Computed values

At the DFT-PBEsol level, Ru transport along the coincidence interface of Cu(111) with Ti(0001) (near-coincidence match 4:3, rotated through 30°, Ti layer strained in plane by -0.6% and -0.6%) (remark: the same calculation in r2SCAN missed its lab check; an idealized interface; metastable, as the host can rebuild around the defect) shows a relative stability of the Ru_Cu–V_Cu pair (energy above the most stable Ru state there) of 0.52 eV.